First-principles data

[r2SCAN meta-GGA] amorphous gallium zinc oxide with an atomic Ga:Zn ratio of 1:1, O atom (bonded to 1 Ga and 2 Zn; 3.72 Å from the defect) at interstitial H (charge -1; as H on metal; nearest metals Ga at 1.5 Å, Zn at 2.1 Å, Ga at 2.7 Å, Zn at 2.9 Å and Ga at 3.1 Å) (remark: not checked against measurements; a learned potential made the glass; usually not the lowest form at this charge; without the cell's charged background, about 0.2 eV higher per unit of positive charge; with the core hole its sign may differ): initial-state ΔBE(O 1s) vs. the O mean in the defect-free film = -0.64 eV, ΔE_B(O 1s, initial state) with respect to the same site in the defect-free cell = -0.11 eV
[r2SCAN meta-GGA] amorphous indium gallium zinc oxide with an atomic ratio of In:Ga:Zn = 3:2:1, O atom (bonded to 3 In and 1 Zn; 2.72 Å from the defect) at an O vacancy with one H 3.5 Å away (charge -1; as H on metal; the missing O was bonded to 1 Ga and 3 Zn; the metals nearest to the vacant site are Zn at 1.5 Å, Ga at 1.7 Å, Zn at 2.0 Å, In at 3.3 Å and Ga at 3.5 Å) (remark: not checked against measurements; a learned potential made the glass; metals trap two of the electrons, and in HSE06 such forms are almost never as stable as charge +1; without the cell's charged background, about 0.2 eV higher per unit of positive charge; with the core hole its sign may differ): initial-state ΔBE(O 1s) vs. the O mean in the defect-free film = -0.02 eV, ΔE_B(O 1s, initial state) with respect to the same site in the defect-free cell = 0.20 eV
[r2SCAN meta-GGA] low-density amorphous InGaZnO₄ (4.75 g/cm³), O atom (bonded to 1 In, 1 Ga and 2 Zn; 2.98 Å from the defect) at an O vacancy with one H 3.0 Å away (charge -1; as H on metal; the missing O was bonded to 2 In and 1 Zn; the metals nearest to the vacant site are In at 1.4 Å, In at 2.4 Å, Zn at 2.6 Å, Ga at 3.1 Å and In at 3.7 Å) (remark: not checked against measurements; a learned potential made the glass; metals trap two of the electrons, and in HSE06 such forms are almost never as stable as charge +1; without the cell's charged background, about 0.2 eV higher per unit of positive charge; with the core hole its sign may differ): initial-state ΔBE(O 1s) vs. the O mean in the defect-free film = 0.25 eV, ΔE_B(O 1s, initial state) with respect to the same site in the defect-free cell = -0.44 eV
[r2SCAN meta-GGA] amorphous indium gallium oxide with an atomic In:Ga ratio of 1:5, O atom (bonded to 3 Ga; 2.61 Å from the defect) at interstitial H (charge -1; as H on metal; nearest metals Ga at 1.5 Å, Ga at 2.7 Å, Ga at 2.8 Å, Ga at 2.9 Å and Ga at 3.1 Å) (remark: not checked against measurements; a learned potential made the glass; usually not the lowest form at this charge; without the cell's charged background, about 0.2 eV higher per unit of positive charge; with the core hole its sign may differ): initial-state ΔBE(O 1s) vs. the O mean in the defect-free film = 0.13 eV, ΔE_B(O 1s, initial state) with respect to the same site in the defect-free cell = -0.33 eV
[r2SCAN meta-GGA] amorphous In-Ga-Zn oxide (In:Ga:Zn = 2:1:3), O atom (bonded to 1 In and 3 Zn; to 2 In and 2 Zn without the defect; 3.09 Å from the defect) at an O vacancy (charge 0; the missing O was bonded to 1 Ga and 3 Zn; nearest metals Ga at 1.6 Å, Zn at 1.7 Å, Zn at 1.9 Å, Zn at 2.4 Å and Zn at 3.4 Å) (remark: not checked against measurements; a learned potential made the glass; with the core hole its sign may differ): initial-state ΔBE(O 1s) vs. the O mean in the defect-free film = -0.15 eV, ΔE_B(O 1s, initial state) with respect to the same site in the defect-free cell = -0.24 eV
[r2SCAN meta-GGA] amorphous indium gallium zinc oxide with an atomic ratio of In:Ga:Zn = 1:3:6, O atom (bonded to 1 In, 1 Ga and 2 Zn; 3.92 Å from the defect) at interstitial H (charge +1; as a hydroxyl; nearest metals Zn at 2.3 Å, Zn at 2.4 Å, Zn at 2.5 Å, Zn at 2.6 Å and In at 2.8 Å) (remark: not checked against measurements; a learned potential made the glass; includes a lasting rearrangement of the glass; without the cell's charged background, about 0.2 eV higher per unit of positive charge; with the core hole its sign may differ): initial-state ΔBE(O 1s) vs. the O mean in the defect-free film = 0.39 eV, ΔE_B(O 1s, initial state) with respect to the same site in the defect-free cell = 0.24 eV
[r2SCAN meta-GGA] amorphous indium gallium zinc oxide with an atomic ratio of In:Ga:Zn = 10:1:1, O atom (bonded to 2 In and 1 Ga; 2.86 Å from the defect) at an O vacancy (charge +2; the missing O was bonded to 3 In and 1 Ga; nearest metals Ga at 2.2 Å, In at 2.3 Å, In at 2.8 Å and Ga at 3.9 Å) (remark: not checked against measurements; a learned potential made the glass; includes a lasting rearrangement of the glass; without the cell's charged background, about 0.2 eV higher per unit of positive charge; with the core hole its sign may differ): initial-state ΔBE(O 1s) vs. the O mean in the defect-free film = 0.26 eV, ΔE_B(O 1s, initial state) with respect to the same site in the defect-free cell = 0.11 eV
[r2SCAN meta-GGA] amorphous In-Zn oxide (In:Zn = 2:1), O atom (bonded to 3 In and 2 Zn; to 2 In and 2 Zn without the defect; 3.27 Å from the defect) at an O vacancy (charge +2; the missing O was bonded to 2 In and 1 Zn; nearest metals In at 2.1 Å, Zn at 2.4 Å, In at 3.0 Å, Zn at 3.0 Å and In at 3.2 Å) (remark: not checked against measurements; a learned potential made the glass; includes a lasting rearrangement of the glass; without the cell's charged background, about 0.2 eV higher per unit of positive charge; with the core hole its sign may differ): initial-state ΔBE(O 1s) vs. the O mean in the defect-free film = -0.04 eV, ΔE_B(O 1s, initial state) with respect to the same site in the defect-free cell = 0.17 eV
[r2SCAN meta-GGA] amorphous In-Zn oxide (In:Zn = 1:5), O atom (bonded to 1 In and 3 Zn; 3.74 Å from the defect) at interstitial H (charge +1; as a hydroxyl; nearest metals Zn at 2.2 Å, Zn at 2.4 Å, Zn at 2.5 Å, Zn at 2.6 Å and Zn at 3.0 Å) (remark: not checked against measurements; a learned potential made the glass; includes a lasting rearrangement of the glass; without the cell's charged background, about 0.2 eV higher per unit of positive charge; with the core hole its sign may differ): initial-state ΔBE(O 1s) vs. the O mean in the defect-free film = 0.23 eV, ΔE_B(O 1s, initial state) with respect to the same site in the defect-free cell = 0.17 eV
[r2SCAN meta-GGA] amorphous indium gallium zinc oxide with an atomic ratio of In:Ga:Zn = 2:1:2, O atom (bonded to 2 In and 1 Ga; 2.63 Å from the defect) at interstitial H (charge +1; as a hydroxyl; nearest metals Zn at 2.5 Å, Ga at 2.5 Å, Zn at 2.5 Å, In at 2.7 Å and In at 2.7 Å) (remark: not checked against measurements; a learned potential made the glass; includes a lasting rearrangement of the glass; without the cell's charged background, about 0.2 eV higher per unit of positive charge; with the core hole its sign may differ): initial-state ΔBE(O 1s) vs. the O mean in the defect-free film = -0.34 eV, ΔE_B(O 1s, initial state) with respect to the same site in the defect-free cell = -0.17 eV
[r2SCAN meta-GGA] amorphous indium gallium zinc oxide with an atomic ratio of In:Ga:Zn = 1:4:1, O atom (bonded to 2 In and 2 Ga; 3.77 Å from the defect) at interstitial H (charge +1; as a hydroxyl; nearest metals Zn at 2.4 Å, Ga at 2.6 Å, In at 2.7 Å, Ga at 2.9 Å and Ga at 3.3 Å) (remark: not checked against measurements; a learned potential made the glass; without the cell's charged background, about 0.2 eV higher per unit of positive charge; with the core hole its sign may differ): initial-state ΔBE(O 1s) vs. the O mean in the defect-free film = -0.14 eV, ΔE_B(O 1s, initial state) with respect to the same site in the defect-free cell = 0.01 eV
[r2SCAN meta-GGA] amorphous gallium zinc oxide with an atomic Ga:Zn ratio of 2:1, O atom (bonded to 3 Ga; 3.17 Å from the defect) at an O vacancy (charge +2; the missing O was bonded to 2 Ga and 1 Zn; nearest metals Ga at 2.0 Å, Ga at 2.4 Å, Zn at 2.9 Å, Ga at 3.0 Å and Zn at 3.7 Å) (remark: not checked against measurements; a learned potential made the glass; includes a lasting rearrangement of the glass; without the cell's charged background, about 0.2 eV higher per unit of positive charge; with the core hole its sign may differ): initial-state ΔBE(O 1s) vs. the O mean in the defect-free film = 0.37 eV, ΔE_B(O 1s, initial state) with respect to the same site in the defect-free cell = -0.17 eV
[r2SCAN meta-GGA] amorphous indium zinc oxide with an atomic In:Zn ratio of 1:2, O atom (bonded to 3 In and 1 Zn; 3.23 Å from the defect) at an O vacancy holding two H (charge +2; as one H on metal and a hydroxyl; the missing O was bonded to 2 In and 2 Zn; nearest metals Zn at 1.9 Å, In at 2.4 Å, Zn at 2.7 Å, In at 2.7 Å and Zn at 3.1 Å) (remark: not checked against measurements; a learned potential made the glass; without the cell's charged background, about 0.2 eV higher per unit of positive charge; with the core hole its sign may differ): initial-state ΔBE(O 1s) vs. the O mean in the defect-free film = 0.08 eV, ΔE_B(O 1s, initial state) with respect to the same site in the defect-free cell = 0.08 eV
[r2SCAN meta-GGA] amorphous In-Ga-Zn oxide (In:Ga:Zn = 4:1:1), O atom (neighbours Ga at 1.87 Å (which has 4 O), Ga at 1.98 Å (4 O), Zn at 2.05 Å (3 O), In at 2.18 Å (5 O); 2.54 Å from the defect) at an O vacancy (charge 0; the missing O was bonded to 2 In, 1 Ga and 1 Zn; nearest metals Zn at 1.7 Å, Ga at 1.7 Å, In at 2.4 Å, In at 2.4 Å and Ga at 3.3 Å) (remark: not checked against measurements; a learned potential made the glass; with the core hole its sign may differ): initial-state ΔBE(O 1s) vs. the O mean in the defect-free film = 0.89 eV, ΔE_B(O 1s, initial state) with respect to the same site in the defect-free cell = 0.37 eV
[r2SCAN meta-GGA] amorphous indium gallium zinc oxide with an atomic ratio of In:Ga:Zn = 5:1:6, O atom (bonded to 2 In, 1 Ga and 1 Zn; 3.50 Å from the defect) at two interstitial H from a split H2 (charge 0; as one H on metal and a hydroxyl; the metals nearest to either H are Zn at 1.7 Å, Zn at 1.8 Å, In at 2.7 Å, Zn at 2.7 Å and Zn at 2.7 Å) (remark: not checked against measurements; a learned potential made the glass; with the core hole its sign may differ): initial-state ΔBE(O 1s) vs. the O mean in the defect-free film = 0.12 eV, ΔE_B(O 1s, initial state) with respect to the same site in the defect-free cell = 0.26 eV
[r2SCAN meta-GGA] amorphous In-Zn oxide (In:Zn = 1:3), O atom (bonded to 2 In and 2 Zn; 2.83 Å from the defect) at an O vacancy (charge 0; the missing O was bonded to 2 In and 1 Zn; nearest metals Zn at 1.2 Å, In at 1.9 Å, In at 2.1 Å, Zn at 3.2 Å and Zn at 3.4 Å) (remark: not checked against measurements; a learned potential made the glass; with the core hole its sign may differ): initial-state ΔBE(O 1s) vs. the O mean in the defect-free film = 0.40 eV, ΔE_B(O 1s, initial state) with respect to the same site in the defect-free cell = 0.10 eV